Zn2Sn2Se3Te [Cm] by DFT (PBEsol) (remark: doubtful: the gap is so narrow that the bands may be inverted) => hole mass (harmonic mean over directions) 0.218 m_e
InGaBi2S2 (indium gallium bismuth sulfide) [Cm] by DFT-LDA (remark: doubtful: the gap is so narrow that the bands may be inverted) => hole mass (harmonic mean over directions) 0.177 m_e